{"formula": "TlAuI4", "sg": "C2/c", "xc": "r²SCAN+rVV10", "ΔH_f [eV atom⁻¹]": -0.3}
{"formula": "Na3GaF6 (sodium hexafluorogallate)", "sg": "R-3", "xc": "r²SCAN+rVV10", "ΔH_f [eV atom⁻¹]": -3.0}
{"formula": "Mn3Ru", "sg": "Fm-3m", "xc": "r2SCAN meta-GGA", "ΔH_f [eV atom⁻¹]": -0.1}
{"formula": "Rb2CoTe2", "sg": "Ibam", "xc": "r²SCAN+rVV10", "ΔH_f [eV atom⁻¹]": -0.8}